1. NaCuCl2 (P3m1), (11-20) facet, 4.1 Å film: PBE ⟨dNN⟩ 2.343 Å, separation of the film's two opposite outermost atomic planes 2.389 Å, shortest interatomic distance d_min 2.247 Å